Simulation summary

AgHgVO4 (C2, no. 5), (10-1) facet, outermost layer O, subsurface O / r²SCAN / mean in-plane tensile surface stress: -0.1 N/m
Ba5Cr5O14 (P-3m1, no. 164) / r²SCAN / ΔEf: -2.71 eV/atom